Q: What does r2SCAN+rVV10 give for a (100)-cut slab of B1-ZnO (Fm-3m) with 8 cationic layers and vacuum on both sides (bare) (remark: not checked against measurements)?
A: The ECoN in cation layer 1 from the surface (mean of both sides) is 5.0, the ECoN in cation layer 2 from the surface (mean of both sides) is 6.0, the ECoN in cation layer 3 from the surface (mean of both sides) is 6.0 and the ECoN in cation layer 4 from the surface (mean of both sides) is 6.0.

Q: What does r2SCAN give for an O atom (bonded to 1 Ga and 2 Zn; 3.00 Å from the defect) at an O vacancy (charge 0; the missing O was bonded to 2 Ga and 1 Zn; nearest metals Ga at 1.5 Å, Ga at 1.6 Å, Zn at 2.0 Å, Zn at 2.7 Å and Zn at 3.6 Å) in gallium zinc oxide (amorphous, 1 Ga per 2 Zn) (remark: not checked against measurements; a learned potential made the glass; with the core hole its sign may differ)?
A: The initial-state ΔBE(O 1s) vs. the O mean in the defect-free film is 0.18 eV and the initial-state O 1s core-level shift (CLS) from the same atom's binding energy in the pristine structure is 0.25 eV.

Q: What does r2SCAN on r2SCAN+rVV10 geometries give for reacted HCl (split into Cl (on Ir) and H (on Ir)) on bare Ir(111) (coverage 0.98 per nm²) (remark: other products may be lower)?
A: The work function (WF) of the surface with the adsorbed species is 5.36 eV.

Q: What does CCSD(T)//PBE0-D3(BJ) give for the gas-phase reaction MoOF2 → MoOF + F?
A: The reaction enthalpy Δ_rH at T = 298 K is 528.6 kJ/mol.

Task: estimate the ωB97M-V//r2SCAN+rVV10 result for the reaction O-HfI3* + H2S → O-HfI2(SH)* + HI (co-reactant's ligand exchange; following O-H* + HfI4 → O-HfI3* + HI; the grafted Hf is bonded to one O and one OH of the surface) on OH-terminated α-cristobalite SiO2(101), 4.9 single SiOH/nm² (1.63 nm² cell) (remark: not checked against measurements).
Answer: adsorption energy before reaction, E(adsorbed) − E(separated) -0.46 eV, reaction energy after desorption of the gaseous product, relative to the separated reactants 0.55 eV, reaction energy at the most stable site found, from separated reactants to separated products 0.49 eV, energy of the adsorbed products relative to the separated reactants, before desorption 0.20 eV and desorption energy E_des (gaseous product) 0.36 eV

Q: What does LAK on r2SCAN geometries give for an O atom (bonded to 1 In and 3 Zn; 3.02 Å from the defect) at an O vacancy (charge 0; the missing O was bonded to 2 In and 2 Zn; nearest metals In at 1.8 Å, In at 2.2 Å, Zn at 2.4 Å, Zn at 3.0 Å and Zn at 3.4 Å) in amorphous mixed oxide of indium, gallium and zinc in the atomic proportions 1:1:4 (remark: such values missed their lab check; a learned potential made the glass; it may ionize in a larger cell)?
A: The ¹⁷O C_Q is 2.37 MHz.

Task: estimate the ωB97M-V//ωB97X-D3(BJ) result for gaseous Ga(CH2SiMe3)Cl2 (name: dichloro(trimethylsilylmethyl)gallium).
Answer: VIE 10.18 eV

Task: estimate the LAK on r2SCAN geometries result for an O atom (bonded to 1 In, 1 Ga and 1 Zn; 2.83 Å from the defect) (the higher in coupling of 2 such) at an O vacancy holding two H (charge 0; as two H on metals; the missing O was bonded to 3 In and 1 Ga; nearest metals Ga at 1.9 Å, In at 2.3 Å, In at 2.4 Å, In at 2.8 Å and In at 3.6 Å) in a-InGaZnO4 (low density, 5.53 g/cc) (remark: such values missed their lab check; a learned potential made the glass; includes a lasting rearrangement of the glass; the sign means little, as η is near 1).
Answer: ¹⁷O C_Q 3.78 MHz

Q: What does scalar-relativistic r2SCAN give for a two-atom system of uncharged B and Zn in free space (lowest electronic state found, classical scattering by the repulsive part of the potential, by centre-of-mass energy) (remark: not checked against measurements)?
A: The transport cross-section σ_tr at E = 100 eV is 1.91 Å², the transport cross-section σ_tr at E = 300 eV is 1.05 Å², the transport cross-section σ_tr at E = 1000 eV is 0.471 Å² and the transport cross-section σ_tr at E = 3000 eV is 0.189 Å².

Q: What does r2SCAN+rVV10 give for one HCl molecule in Si4O5N2 glass (at one cell's bottleneck, in a ring of 6 Si, 1 N and 5 O atoms, centred 1.93 Å from the nearest atom of the undisturbed glass, closest contact H to O 2.25 Å) (remark: not checked against measurements; a learned potential made the glass; for the intact gas, which may also react with the glass)?
A: The activation energy of permeability (peak of the lowest-barrier path across the glass, gas-phase reference) is 2.34 eV, the diffusion energy barrier ΔE_diff (top of the easiest pathway through the glass, with the lowest-energy site as zero) is 2.81 eV and the permeation-barrier zero-point correction ΔE_ZPE is 0.08 eV.

Task: estimate the transition-state theory on optB88-vdW//r2SCAN+rVV10 result for the reaction BuSH → SBu* + H* (by S-H scission; BuSH = butanethiol) on bare W(110) (1.13 nm² cell, gas at 10 Pa) (remark: r2SCAN+rVV10 missed its lab check on sticking probabilities; an upper limit; no saddle was found).
Answer: log10(r_net / s⁻¹) per site at 150 °C, competing reactions neglected 4.4, log10(r_net / s⁻¹) per site at 250 °C, competing reactions neglected 4.4, log10(r_net / s⁻¹) per site at 350 °C, competing reactions neglected 4.3 and log10(r_net / s⁻¹) per site at 450 °C, competing reactions neglected 4.3

Task: estimate the HSE06 result for an N vacancy near the Si3N4-on-Si(001) interface after F addition to the defect (0.1 Å into the Si from interface 1) (remark: one site in one model; not checked against measurements).
Answer: binding energy (positive if bound) relative to interstitial F 4.5 Å into the amorphous Si3N4 (Fermi level at the VBM of Si) 2.99 eV, binding energy (positive if bound) relative to interstitial F 4.5 Å into the amorphous Si3N4 (Fermi level at mid-gap of Si) 2.65 eV and binding energy (positive if bound) relative to interstitial F 4.5 Å into the amorphous Si3N4 (Fermi level at the CBM of Si) 1.76 eV

Task: estimate the PBEsol result for wurtzite GaN doped with 16.7% La on the cation sites ((0001) film at -2% biaxial strain, one quasi-random Ga40La8N48 cell) (remark: not checked against measurements).
Answer: open-circuit LA velocity along c, v_L^D 6.79 km s⁻¹

Task: estimate the r2SCAN-D4//ωB97X-D3(BJ) result for the gas-phase dissociative ionization e⁻ + TaO(OMe) → TaO + OCH3⁺ (rearranged) + 2 e⁻ (remark: not checked against measurements).
Answer: thermodynamic threshold (T = 0 K) 12.07 eV

Task: estimate the ωB97M-V//ωB97X-D3(BJ) result for the unimolecular gas-phase decomposition of P(SiH3)3 to P(SiH3)2 + SiH3 (remark: not checked against measurements).
Answer: D_0 3.19 eV

Task: estimate the r2SCAN+rVV10 result for the reaction Hf(OtBu)4 → Hf(OtBu)3* + OtBu* (Hf(OtBu)4 = tetrakis(tert-butoxo)hafnium) at a full inhibitor layer of butanal (bound by butanal → C4H7O* + ½ H2; 3.8 per nm²), less one molecule per cell, on clean Ru(0001) surface (1.57 nm² cell) (remark: not checked against measurements; an unconfirmed saddle; the inhibitors move aside, over an unknown barrier).
Answer: ΔE‡ relative to the separated reactants 0.92 eV, E_TS − E_IS, with the adsorbed state as initial state (IS) 2.18 eV and transition-state destabilization by the inhibitor (positive if raised), inhibited minus uninhibited surface at their respective best sites 3.36 eV

Q: What does rev-vdW-DF2 give for Mg in place of one Si atom 3.1 Å below the Si-terminated PtSi(011) surface (axes b < a < c)?
A: The height h of Mg above the top atoms of the bare surface is -2.92 Å, the off-site displacement of Mg is 0.17 Å, the distance from the magnesium atom to its nearest platinum neighbor is 2.50 Å, the distance from the magnesium atom to its nearest silicon neighbor is 2.92 Å, the Bader charge on Mg is 1.52 e and the maximal displacement magnitude among host atoms is 0.30 Å.

Q: What does r2SCAN+rVV10 give for an inhibitor layer of 3-hexyne (bound by hexyne → C6H9* + ½ H2) on bare Pt(111) (1.67 nm² cell, 0.6 molecules per nm²)?
A: The mean C–Pt bond distance between adsorbate and surface is 2.09 Å, the Bader charge of the largest adsorbed moiety of a molecule, averaged over the molecules is 0.02 e and the shift in the slab cell's dipole moment on inhibitor coverage, relative to the uninhibited surface (positive end towards vacuum counted as positive) is 0.70 e Å.

Q: What does RPBE//rev-vdW-DF2 give for cubic ZrZn22 (space group Fd-3m) (remark: not checked against measurements)?
A: The E_form is -0.06 eV per atom.

Task: estimate the rev-vdW-DF2 result for Ti in place of one Co atom 3.8 Å below the Si-terminated CoSi2(111) surface (remark: metastable, as the impurity lies lower away from the site).
Answer: height h of Ti above the top atoms of the bare surface -3.01 Å, off-site displacement of Ti 0.76 Å, distance from the titanium atom to its nearest silicon neighbor 2.45 Å, Bader charge on Ti 1.08 e and maximal displacement magnitude among host atoms 1.03 Å

Task: estimate the HISS result for a complex of the Si vacancy and a B dopant on a Si site in 4H-silicon carbide (space group P6_3mc) (on the hexagonal site of Si and the hexagonal site of Si, net spin 1 μB at charge 0 and 0 μB at charge -1) (remark: the same atoms are lower as another defect; may be a broken-symmetry spin state; the spin is unsure; such barriers missed their lab check, and real ones can be far lower).
Answer: E_b (Marcus), electron capture, q = 0 1.06 eV and Marcus hole-capture barrier, q = -1 0.07 eV

Task: estimate the RPBE//rev-vdW-DF2 result for Me-amd* + SiCl3* formation from SiCl3N(C(CH3)(NCH3))(CH3)* on (111)-oriented, Ni/Si-terminated NiSi (Me-amd: N,N'-dimethylacetamidinate) (remark: only an estimate, as no saddle converged).
Answer: transition-state level on the energy profile, with the gas-phase reactant as zero 1.48 eV

Task: estimate the HSE06 result for a complex of a Cl interstitial defect and a single vacancy in silicon (in its lowest form at each charge) (remark: the spin is unsure).
Answer: ΔE_form at ε_vol = -1.5% (hydrostatic), q = +1, E_F at VBM 99 meV, ΔE_form at ε_vol = +1.5% (hydrostatic), q = +1, E_F at VBM -102 meV, formation energy relative to the unstrained crystal at -2% biaxial strain in the (001) plane, most stable orientation, defect charge +1, Fermi energy at the valence band edge 87 meV, formation energy relative to the unstrained crystal at +2% biaxial strain in the (001) plane, most stable orientation, defect charge +1, Fermi energy at the valence band edge -96 meV, formation energy at -1% strain under [110] uniaxial stress relative to the unstrained crystal, charge state +1, energetically most favourable orientation, Fermi level at the valence band maximum 56 meV and formation energy at +1% strain under [110] uniaxial stress relative to the unstrained crystal, charge state +1, energetically most favourable orientation, Fermi level at the valence band maximum -20 meV

Task: estimate the ωB97M-V//ωB97X-D3(BJ) result for dissociative electron attachment to gas-phase CH3CHF yielding H⁻ and CH3CF (parent molecule: 1-fluoroethyl radical) (remark: not checked against measurements).
Answer: thermodynamic threshold (T = 0 K) 2.90 eV